DFT results

Q: What does r2SCAN give for F on O's site next to S on O's site in monoclinic HfO2 [P21/c] (charge +1, on the O site with 3 Hf at 2.04 to 2.14 Å) (remark: such values missed their lab check, which had only other elements; the frozen core may make Hf's shifts 10 to 20% too large)?
A: The initial-state Hf 4f core-level binding energy shift relative to the pristine crystal for an atom 1.9 Å from the defect center is 0.34 eV, the initial-state Hf 4f core-level binding energy shift relative to the pristine crystal for an atom 2.6 Å from the defect center is 0.57 eV, the initial-state Hf 4f core-level binding energy shift relative to the pristine crystal for an atom 2.9 Å from the defect center is 0.47 eV, the initial-state Hf 4f core-level binding energy shift relative to the pristine crystal for an atom 3.0 Å from the defect center is 0.33 eV and the initial-state Hf 4f core-level binding energy shift relative to the pristine crystal for an atom 3.7 Å from the defect center is 0.14 eV.

Task: estimate the r2SCAN + Boltzmann transport with electron-phonon scattering result for HfOs [Pm-3m] (remark: this method missed its lab check).
Answer: phonon-limited electrical resistivity at 295 K 4.03 μΩ-cm and EMFP at 295 K (ρλ product / phonon-limited resistivity) 68.9 nm

Q: What does rev-vdW-DF2 give for SiH/Ru(10-15) (slab area 1.35 × 10⁻¹⁴ cm² per cell) (remark: a forced packing, past saturation)?
A: The electron work function at a surface coverage of 17.7 nm⁻² is 4.15 eV and the average Bader charge per adsorbate at a coverage of 17.7 nm⁻² is 0.37 e.

Q: What does r2SCAN+rVV10 give for the reaction O-SiHCl2* + NH2 → O-SiCl2* + NH3 (hydrogen abstraction by a radical; following O-H* + SiHCl3 → O-SiHCl2* + HCl; the grafted Si is bonded to one O of the surface) on α-cristobalite SiO2(101) with a single-silanol density of 4.9 nm⁻² (simulation box cross-sectional area: 1.63 nm2)?
A: The ΔZPE‡ relative to the adsorbed pre-reaction complex is 0.01 eV, the ΔE_ZPE of the TS, referenced to infinitely separated reactants is 0.02 eV and the ZPE(separated products) − ZPE(separated reactants) is 0.16 eV.

Q: What does RPBE give for a Si vacancy next to Si-site P in C54 TiSi2 [No. 70] (at the lowest point of the migration energy curve) (remark: a rival form or path lies close; not checked against measurements)?
A: The relaxation volume ΔV_rel is -2.8 Å3.

Task: estimate the ωB97X-D3(BJ) result for gaseous BF(NH2)⁻ (singlet, anion of: amidofluoroboron).
Answer: zero-point energy correction 0.804 eV, min. harmonic vib. freq. 228 cm-1 and maximum harmonic wavenumber ν̃_max 3730 cm-1

Q: What does r2SCAN-D4//ωB97X-D3(BJ) give for the gas-phase abstraction SiHCl3 + OH → SiCl3 + H2O?
A: The 298 K reaction enthalpy is -113.5 kJ/mol.

Task: estimate the LAK on r2SCAN geometries result for an In atom (neighbours O at 2.06, 2.10, 2.12, 2.18, 2.28 and 2.43 Å; nearest metal Ga at 3.15 Å; 4.6 Å from the defect) at an O vacancy (charge +1; the missing O was bonded to 1 In and 2 Ga; nearest metals In at 2.1 Å, Ga at 2.2 Å, Ga at 2.4 Å, Ga at 3.2 Å and In at 3.8 Å) in amorphous In-Ga-Zn oxide (In:Ga:Zn = 3:2:1) (remark: not checked against measurements; a learned potential made the glass; the isotropic part lacks core polarization; this form is never the stable one in HSE06).
Answer: Fermi contact term for ¹¹⁵In 46.0 MHz, ¹¹⁵In HFCC (smallest-magnitude principal component) 43.9 MHz, second-strongest principal hyperfine coupling to the indium-115 nucleus 44.3 MHz and principal ¹¹⁵In hyperfine coupling constant of greatest magnitude 49.8 MHz

Task: estimate the r2SCAN result for La-substituted polar orthorhombic ZrO2 with La on 6.25% of cation sites and 1.56% of the O sites vacant to compensate it (single-domain (001) epitaxial film at -3% in-plane biaxial strain, single Zr30La2O63 SQS, 1 ∥ long axis, 3 ∥ polarization defined relative to the fluorite phase) (remark: not checked against measurements; functionals disagree widely).
Answer: piezoelectric modulus d33,f of a laterally clamped film along the surface normal -0.63 pm/V

Q: What does r2SCAN-D4/SMD//B3LYP-D4 give for the attack of OH⁻ on Si(OH)3-CH2SiH3 (a cluster representing SiC or SiCO) with Si–C cleavage in water (extra explicit waters: 4, etchant: 1 M, mechanism: associative) (remark: this method missed its lab check)?
A: The ΔG(separated reactants → reactant complex) at 25 °C is -18.5 kJ/mol, the first transition-state free energy with respect to infinitely separated reactants (silicon–oxygen bond formation and hydrogen transfer, 25 °C) is 47.2 kJ/mol, the free energy ΔG of the reaction intermediate referenced to infinitely separated reactants (adduct, 25 °C) is 27.1 kJ/mol, the Gibbs energy at 25 °C of the second transition state, where the Si–C bond is cleaved and hydrogen is transferred, referenced to infinitely separated reactants is 88.5 kJ/mol and the relative Gibbs energy of the post-reaction complex (25 °C, separated reactants as zero) is -92.0 kJ/mol.

Task: estimate the B2GP-PLYP-D3(BJ)//ωB97X-D3(BJ) result for the gas-phase bond fission of CH2OH yielding HCHO + H (parent molecule: hydroxymethyl radical) (remark: not checked against measurements).
Answer: bond dissociation energy at 0 K 1.19 eV

Task: estimate the HSE06 ΔSCF on r2SCAN geometries result for interstitial O in β-Ga2O3 [C2/m] (charge 0, on the O site with 3 Ga at 1.84 to 1.94 Å, atom: O with 3 Ga at 1.84 to 1.92 Å, 2.5 Å from the defect) (remark: such values missed their lab check).
Answer: O 1s binding energy shift with respect to the corresponding site in the pristine bulk -0.25 eV and O 1s XPS chemical shift vs. the mean of all oxygen sites in the defect-free crystal -0.48 eV

Q: What does optB88-vdW//rev-vdW-DF2 give for SiI2CH2CHCH2(ads) → SiICH2CHCH2(ads) + I(ads) on Si-terminated PtSi(011) (axes b < a < c) (remark: not checked against measurements)?
A: The ΔE of reaction with adsorbates at infinite separation is -0.39 eV.

Q: What does r2SCAN give for an H atom (neighbours In at 1.88 Å (which has 4 O), In at 2.10 Å (5 O); nearest O at 2.70 and 2.72 Å) at an O vacancy holding two H (charge +2; as one H on metal and a hydroxyl; the missing O was bonded to 4 In; nearest metals In at 2.1 Å, In at 2.5 Å, In at 2.8 Å, In at 2.9 Å and In at 3.5 Å) in amorphous In2O3 (remark: such values missed their lab check, which had only other elements; a learned potential made the glass)?
A: The C_Q(²H) is 0.033 MHz and the EFG tensor asymmetry is 0.73.

Task: estimate the r2SCAN result for an interstitial H atom next to Si-site P in β-Si3N4 (net magnetization 1 μB (q = +1), 0 μB (q = 0)) (remark: it has rearranged away from the named sites; one charge is never the lowest (negative U); such energies were too low in their lab check).
Answer: E_em for electron capture at q = +1 (vertical, if radiative) 2.96 eV and vertical photoionization energy for hole emission from charge state +1 2.02 eV

Task: estimate the scalar-relativistic r2SCAN result for a single gas-phase pair of neutral Rh and Bi atoms (energies in the center-of-mass system, collision at zero impact parameter, lowest state found) (remark: not checked against measurements).
Answer: distance of closest approach r_0 at E = 300 eV 1.013 angstrom, distance of closest approach r_0 at E = 1000 eV 0.759 angstrom and distance of closest approach r_0 at E = 3000 eV 0.557 angstrom

Q: What does HSE06 (relaxed in HSE06) give for an interstitial H2 molecule in amorphous Ga-Zn oxide (Ga:Zn = 1:5) (mean over sites beside voids, Fermi level at the conduction band minimum, against H2 gas) (remark: a learned potential made the glass; not checked against measurements)?
A: The E_form (molecular H2, charge 0) is 0.17 eV.

Task: estimate the LAK on r2SCAN geometries result for an In atom (bonded to 5 O; 2.53 Å from the defect) at an O vacancy holding one H (charge -1; as H on metal; the missing O was bonded to 2 In and 1 Ga; nearest metals In at 1.6 Å, In at 2.0 Å, In at 2.9 Å, In at 3.5 Å and Ga at 3.5 Å) in underdense amorphous InGaZnO4 of density 5.24 g/cm³ (remark: such values missed their lab check, which had only other elements; a learned potential made the glass; metals trap two of the electrons, and in HSE06 such forms are almost never as stable as charge +1).
Answer: C_Q(¹¹⁵In) -148 MHz

Q: What does r2SCAN+rVV10 give for a Cl atom (bonded to Si of the surface) of reacted HfCl4 (split into Cl3Hf (on Si) and Cl (on Si)) on bare Si(111), with adatoms and rest atoms (2×2) (adsorbed at a surface density of 0.65 × 10¹⁴ per cm²) (remark: the real surface's full reconstruction is left out; other products may be lower)?
A: The adsorbate–substrate bond distance d(Cl–Si) is 2.09 angstrom and the height z (z = 0 at the top heavy atom of the adsorbate-free surface) is 0.9 angstrom.

Task: estimate the PBE0-D3(BJ) result for the gas-phase reaction [V(NEtMe)4]2 → 2 V(NEtMe)4 (remark: not checked against measurements; a ground state's spin is unsure; the dimer is a loose pair).
Answer: ΔH_298K of dissociation 18.9 kJ/mol and entropy change of the reaction at 298 K and 1 bar 224 J/(mol K)

Q: What does HSE06 on r2SCAN+rVV10 geometries give for an unsupported 2-cation-layer slab model of the rutile (P42/mnm) TiO2 (101) surface (unpassivated) (remark: not checked against measurements; these methods wrongly put other TiO2 phases below rutile)?
A: The formation energy from the bulk rutile polymorph (P42/mnm) is 755.5 meV per cation.

Task: estimate the ωB97M-V//ωB97X-D3(BJ) result for the protonolysis reaction GeH4(g) + N2H4(g) → GeH3NHNH2(g) + H2(g).
Answer: transmission coefficient κ (Eckart tunneling, highest TS, 100 °C) 4.9, transmission coefficient κ (Eckart tunneling, highest TS, 200 °C) 2.4, transmission coefficient κ (Eckart tunneling, highest TS, 300 °C) 1.8 and transmission coefficient κ (Eckart tunneling, highest TS, 400 °C) 1.5

Q: What does r2SCAN+rVV10 give for Hf0.5Zr0.5O2:Al,W (6.25 and 3.12 cat%, respectively) in the monoclinic P21/c phase (stress-free, Zr15Hf14Al2WO64 SQS supercell, one configuration)?
A: The crystal density is 7.759 g/cm3 and the effective polar-mode frequency is 345 cm-1.

Q: What does LAK on r2SCAN geometries give for an O atom (bonded to 3 In; 2.77 Å from the defect) at an O vacancy holding one H (charge +1; as H on metal; the missing O was bonded to 1 Ga and 2 Zn; nearest metals Ga at 1.9 Å, Zn at 2.0 Å, Zn at 2.3 Å, In at 3.0 Å and Ga at 3.4 Å) in In-Ga-Zn oxide (amorphous, 5:1:3 metal atomic ratio) (remark: such values missed their lab check; a learned potential made the glass)?
A: The ¹⁷O quadrupolar coupling constant C_Q is 5.10 MHz.

Task: estimate the transition-state theory on optB88-vdW//r2SCAN+rVV10 result for the reaction [C8H17S]* + Mo(CO)6 → [C8H17S]Mo(CO)5* + CO at a full inhibitor layer of 1-octanethiol (bound by OctSH + OH* → C8H17S* + H2O; 4.5 per nm²), less one molecule per cell, on amorphous Al2O3 with 7.2 OH per 100 Å² of surface (1.11 nm² supercell, gas pressure 10 Pa) (remark: not checked against measurements; an unconfirmed saddle; one patch of a glass that a learned potential made; the slab has a lower form; with estimated vibrations).
Answer: base-10 logarithm of the per-site net rate in s⁻¹ at 150 °C, assuming no competing reactions -24.3, base-10 logarithm of the per-site net rate in s⁻¹ at 250 °C, assuming no competing reactions -19.8 and base-10 logarithm of the per-site net rate in s⁻¹ at 350 °C, assuming no competing reactions -16.6

Task: estimate the LAK on r2SCAN geometries result for a Zn atom (bonded to 4 O; 3.36 Å from the defect) at interstitial H (charge +1; as a hydroxyl; nearest metals Zn at 2.3 Å, Ga at 2.4 Å, Zn at 2.6 Å, Zn at 2.8 Å and Ga at 3.1 Å) in amorphous Ga-Zn-O with Ga:Zn = 2:1 (remark: such values missed their lab check; a learned potential made the glass).
Answer: ⁶⁷Zn NMR quadrupolar coupling parameter C_Q -22.7 MHz

Q: What does PBEsol ΔSCF on r2SCAN+rVV10 geometries give for a C atom (in C3H9Si; bonded to 3 H and Si; one of 3 alike) of reacted SiMe3Cl (split into C3H9Si (on Si) and Cl (on Si)) on clean NiSi(010) surface (indexed in Pnma with b as the shortest axis) (adsorbed at a surface density of 0.89 × 10¹⁴ per cm²) (remark: its lab check passed, but had no case like this; the thin slab distorts; the surface is metastable, as it has a lower form; other products may be lower)?
A: The carbon 1s electron binding energy below the Fermi level after calibration against a single experimental peak is 283.63 eV.

Task: estimate the CCSD(T)//PBE0-D3(BJ) result for the gas-phase reaction PbEt → Pb + Et (remark: spin-orbit coupling is treated only roughly).
Answer: BDE_298 123.5 kJ/mol

Q: What does r2SCAN+rVV10 give for the band of the O-H stretch of OH bonded to three Zn (one mode per cell) at the reacting site after the step O-H* + SiMe3(NMe2) → O-SiMe3* + HNMe2 on hydroxylated wurtzite ZnO(0001), with 5.6 bridging OH per nm² (1.1 nm² cell) (remark: such values missed their lab check in r2SCAN+rVV10; the slab has an unscreened polarization field; the product may have lower forms)?
A: The harmonic vibrational frequency is 3808 cm-1, the Morse-estimated fundamental ν_01 is 3619 cm-1 and the harmonic frequency with H replaced by D is 2773 cm-1.

Q: What does r2SCAN+rVV10 give for the etch step (*Ge)3GeF + F2(g) → (*Ge)2GeF2 + *GeF (F2 breaking the Ge-Ge back bond) on H/Ge(111) at a coverage of one H on every top-layer Ge atom (simulation box with 1.25 nm² in-plane area) (remark: not checked against measurements)?
A: The energy of the product state with respect to the non-interacting reactants is -5.72 eV.

Task: estimate the ωB97M-V/SMD//B3LYP-D4 result for the third intermediate in the aqueous cleavage of the Si-N bond of Si(NH2)F2-N(SiH3)2 (a cluster model of silicon nitride) by H3PO4 (3 further explicit waters, etchant at 1 mol/L, associative path; at this point: adduct).
Answer: Si-N WBO (bond to leaving group) 0.63, IAO charge on the central Si atom 1.85 e and leaving N atom charge (IAO) -1.33 e

Q: What does HSE06 ΔSCF on r2SCAN geometries give for an O atom (neighbours Ga at 1.82 Å (which has 4 O), In at 2.08 Å (5 O), In at 2.13 Å (5 O)) in amorphous In-Ga-O with In:Ga = 3:1 (undefected host, quenched structure no. 3) (remark: not checked against measurements; a learned potential made the glass)?
A: The O 1s binding energy relative to the average for oxygen in the defect-free film is 0.23 eV.